Formula, Space group, Theory, Result
Ga4PBiSb2, "Pmm2, No. 25", HSE06, lowest ω_opt(Γ) (< 0 if imaginary) 43.04 cm-1
LiMoTa2, "P4/mmm, No. 123", PBEsol, θ_D from the mean sound velocity 303.1 K